Calculated properties

[GGA-PBEsol] Ti4Si3GeTe4 (I-42m, tetragonal) (remark: doubtful: the average over energy may be far from the value at the Fermi level itself, and can even change the other way): DOS near EF (about ±0.4 eV) = 0.337 states/eV per atom
[r²SCAN] Ni2Pd7 (Fmmm) (remark: doubtful: two programs disagree under PBEsol): DOS near EF (about ±0.4 eV) = 1.093 states/eV per atom, highest spin moment of any atom = 1.115 μ_B
[vdW-DF-cx] WC-type molybdenum mononitride (P-6m2, hexagonal): DOS near EF (about ±0.4 eV) = 0.556 states/eV per atom
[PBEsol+U] LaGaAl3 (Fmm2, orthorhombic): DOS near EF (about ±0.4 eV) = 0.465 states/eV per atom
[r²SCAN] RuRhSn4 (I422, tetragonal) (remark: doubtful): DOS near EF (about ±0.4 eV) = 0.435 states/eV per atom, energy of mixing ΔE_mix (reference states: RuSn2 and RhSn2, both in space group I4/mcm) = -8.479 meV/atom
[HSE03] La2AuAg3 (Pmm2, orthorhombic): DOS near EF (about ±0.4 eV) = 0.644 states/eV per atom
[GGA-PBEsol] Y6Zn4AlGa (C2/m, monoclinic): DOS near EF (about ±0.4 eV) = 0.789 states/eV per atom, Voigt–Reuss–Hill shear modulus = 38.81 GPa, Young's modulus E in the Hill approximation = 97.81 GPa, Γ-point frequency of the computational cell's topmost phonon branch = 250.6 cm-1, energy of mixing ΔE_mix (reference states: Y3Zn2Ga and Y3Zn2Al, both in space group P-3m1) = -0.260 meV/atom, Poisson's ratio (Hill) = 0.260
[LDA] Mn2Fe4Al3In3 (I4/mmm): DOS near EF (about ±0.4 eV) = 1.092 states/eV per atom, electron spin polarization in an energy window around EF = -62.79 %, highest spin moment of any atom = 2.372 μ_B
[GGA-PBEsol] SrCuAl2Si (C2) (remark: doubtful: it relaxed to a cell whose proportions differ from the given one's by over 8%): DOS near EF (about ±0.4 eV) = 0.233 states/eV per atom, Γ-point frequency of the computational cell's topmost phonon branch = 390.1 cm-1
[LDA] Y4Ti4Ga3Ge (I4mm, tetragonal), on the lattice of Y4Ti4Si3Ge: DOS near EF (about ±0.4 eV) = 1.270 states/eV per atom
[HSE] ScZr4 (I4/m, tetragonal): DOS near EF (about ±0.4 eV) = 1.159 states/eV per atom
[LDA] Ir2AgAuSn8 (I4/mmm, tetragonal): DOS near EF (about ±0.4 eV) = 0.445 states/eV per atom
[r²SCAN] Mg6NiPtPd4 (I4/mmm, tetragonal): DOS near EF (about ±0.4 eV) = 0.295 states/eV per atom
[r²SCAN] Sc3Ti2GaCo6 (Immm, orthorhombic) (remark: doubtful): DOS near EF (about ±0.4 eV) = 0.439 states/eV per atom, electron spin polarization in an energy window around EF = 28.01 %, Γ-point frequency of the computational cell's topmost phonon branch = 324.8 cm-1, highest spin moment of any atom = 1.072 μ_B, energy of mixing ΔE_mix (reference states: ScTiCo2 and ScGaCo2, both in space group Fm-3m) = 7.090 meV/atom
[GGA-PBEsol] Ba2ScAsS5O (I4mm): DOS near EF (about ±0.4 eV) = 0.470 states/eV per atom, Γ-point frequency of the computational cell's topmost phonon branch = 570.7 cm-1
[GW (G0W0 from PBEsol)] tantalum (Ta) (Im-3m, cubic): DOS near EF (about ±0.4 eV) = 1.350 states/eV per atom
[HSE] Ga3AlNSbAs2 (Pm, monoclinic): DOS near EF (about ±0.4 eV) = 0.064 states/eV per atom, energy of mixing ΔE_mix (reference states: Ga3AlNAs3 and Ga3AlNSb3, both in space group Pm) = 24.63 meV/atom
[r2SCAN+SOC] Sr3YAl8 (P3m1, trigonal): DOS near EF (about ±0.4 eV) = 0.507 states/eV per atom
[SOGGA] Sr2PdPtSb2 (Pc, monoclinic): DOS near EF (about ±0.4 eV) = 0.423 states/eV per atom
[r²SCAN] MgCdSc8Zr2 (I4/mmm, tetragonal), +1.6% biaxial strain in the (110) plane, other dimensions held: DOS near EF (about ±0.4 eV) = 1.363 states/eV per atom, strain energy per atom = 5.728 meV/atom, average in-plane stress (σxx + σyy)/2 (tensile > 0) = 2.274 GPa
[HISS] Hf3TiSe5Te3 (P3m1, trigonal), at 8 GPa: DOS near EF (about ±0.4 eV) = 0.182 states/eV per atom
[LDA (VWN)] L10 MnPd: DOS near EF (about ±0.4 eV) = 0.588 states/eV per atom, highest spin moment of any atom = 3.802 μ_B; vs measured: MnPd (CuAuI type, P4/mmm): ordered moment = 4.4 μB (for Mn, 298 K, neutron diffraction)
[r2SCAN+D3(BJ)-ATM] BaPt4Au (P-6m2, hexagonal): DOS near EF (about ±0.4 eV) = 0.628 states/eV per atom, energy of mixing ΔE_mix (reference states: BaPt5 and BaAu5, both in space group P6/mmm) = -7.920 meV/atom
[r2SCAN+SOC] Ca3In6Bi2Sb (C2/m): DOS near EF (about ±0.4 eV) = 0.412 states/eV per atom